Calculated properties

1. α-cristobalite SiO2(101) with 4.9 single silanols per nm², reaction O-H* + SiMe(OMe)3 + H2O → O-SiMe(OMe)2* + MeOH + H2O (first ligand exchange), 1.63 nm² cell: HSE06-D3(BJ)//r²SCAN+rVV10 with a ωB97M-V cluster correction (remark: not checked against measurements) binding energy of both co-adsorbed molecules before reaction, negative if bound -1.83 eV, reaction energy from separated reactants to separated products -0.64 eV, reaction energy ΔEr before product desorption, referenced to the separated reactants -1.79 eV, energy of desorption of both gaseous products 1.15 eV